Calculated properties

r2SCAN+rVV10 on rescaled r2SCAN geometries run on ruthenia in #136, N trapped at a vacancy of O, nearest neighbors of N: 3 Ru (remark: not checked against measurements; run without spin, though r2SCAN would give the crystal moments) finished: binding energy Eb between the vacancy and the N interstitial (zero-point vibrations omitted, positive if binding is favourable) = 5.49 eV, trapping energy of interstitial nitrogen at the vacancy (positive if trapping is favourable, including r2SCAN zero-point energy) = 5.50 eV